First-principles data

At the r2SCAN meta-GGA level, Li2UNpN4 [I-4m2] shows a sizes of spin moments (with spin-orbit coupling, Np) of 2.26 μB.